DFT results

bare Si(100) slab with p(2×2) dimer buckling, C atom (in C4H10N; bonded to 3 H and C; one of 2 alike) of reacted SiH3(NEt2) (split into SiH3 (on Si) and C4H10N (on Si)), 0.85 nm⁻² coverage by r²SCAN ΔSCF on r²SCAN+rVV10 geometries (remark: its lab check passed, but had no case like this; other products may be lower) -> E_B(C 1s) (adsorbate-free surface E_vac = 0, calibrated to one experimental line) 289.62 eV
a-SiO2 with a surface OH coverage of 4.1 per nm², reaction O-[C3H9Si]* + TaCl5 → O-TaCl4* + [C3H9Si]Cl at a full inhibitor layer of (dimethylamino)trimethylsilane (bound by SiMe3(NMe2) + H* → SiC3H9* + C2H7N; 2.8 per nm²), supercell area of 1.45 nm² by rev-vdW-DF2//r²SCAN+rVV10 (remark: not checked against measurements; an unconfirmed saddle; one patch of a glass that a learned potential made; the slab has a lower form) -> TS energy relative to separated reactants 1.20 eV, ΔE‡ (from the adsorbed state) 1.67 eV
baddeleyite-type HfO2, substitutional molybdenum impurity at the hafnium site, total magnetic moment 1 μB for q = +1 and 2 μB for q = 0 by HSE (remark: such values missed their lab check) -> Franck–Condon shift d_FC in charge state +1, from the geometry of charge state 0 0.98 eV, Huang–Rhys factor on the q = +1 potential energy surface, starting from the q = 0 structure 20, accepting-mode phonon energy ħΩ for charge state +1, along the +1/0 configuration coordinate 43 meV, Franck–Condon shift d_FC in charge state 0, from the geometry of charge state +1 1.05 eV, Huang–Rhys factor on the q = 0 potential energy surface, starting from the q = +1 structure 22, accepting-mode phonon energy ħΩ for charge state 0, along the +1/0 configuration coordinate 42 meV
gas-phase dissociative electron attachment e⁻ + ZrCp2Cl2 → ZrCpCl2 + Cp⁻ by ωB97M-V//ωB97X-D3(BJ) (remark: not checked against measurements) -> thermochemical threshold at 0 K 1.97 eV
the aqueous half-reaction [Sn(OH)3(H2O)3]⁺ + 2 H⁺ + 2 e⁻ ⇌ [Sn(OH)(H2O)3]⁺ + 2 H2O by ωB97M-V/SMD//B3LYP-D4 with 12 explicit outer waters plus a DLPNO-CCSD(T) correction found without them (remark: the method's mean absolute error on like measurements is 0.09 V; a structure keeps a stray imaginary mode) -> standard redox potential (vs. SHE) 0.07 V
wurtzite Al0.75Sc0.25N carrying Hf on the cation sublattice at 2.08% site occupancy and C on the anion sublattice at 2.08% site occupancy, fully relaxed, single Al35Sc12HfCN47 SQS, single domain by r²SCAN+rVV10 (remark: not checked against measurements) -> piezoelectric tensor element e33 2.42 C m⁻², piezoelectric tensor element e31 -0.74 C m⁻², piezoelectric tensor element e15 -0.25 C m⁻², e31,eff of a substrate-clamped thin film -2.09 C m⁻²
β-Si3N4(0001) surface terminated with 6.0 OH nm⁻² and 6.0 NH nm⁻², reaction N-H* + HfCl4 → N-HfCl3* + HCl, supercell area of 1.50 nm² by optB88-vdW//r²SCAN+rVV10 (remark: r2SCAN+rVV10 missed its lab check on barriers; a higher saddle may lie on the way; a lower path may exist; other bonds change too; the slab has a lower form) -> TS energy relative to separated reactants 1.11 eV
[Co(C3H4N2)(H2O)5]2+ in water, octahedral, quartet, ligand bound by 1 ring N, protonated at ring N; ligand, in any protonation state: imidazole by B3LYP-D4/C-PCM with 12 explicit outer waters -> average distance between Co and the coordinating ring N of the ligand 2.089 Å, mean cobalt–oxygen distance for inner-sphere water ligands 2.158 Å, number of hydrogen bonds donated to outer-sphere water molecules 10, number of hydrogen bonds accepted from outer-sphere water molecules 4